According to PBE0-D3(BJ)//ωB97X-D3(BJ), the electron-induced heterolytic cleavage SnF2Br → SnF2⁺ + Br⁻ in the gas phase (remark: not checked against measurements) has a thermochemical threshold energy at 0 K of 8.88 eV. At the harmonic transition-state theory on optB88-vdW//rev-vdW-DF2 level, the reaction CH3CH* → CH2CH* + H* on Al-terminated θ-CuAl2(001) (remark: the same calculation in rev-vdW-DF2 missed its lab check on barriers) shows a log10 of the forward rate constant in s⁻¹ (200 °C) of -1.8, a log10 of the forward rate constant in s⁻¹ (300 °C) of 0.7, a log10 of the forward rate constant in s⁻¹ (400 °C) of 2.4 and a log10 of the backward rate constant in s⁻¹ (300 °C, per site at unit coverages) of 1.2.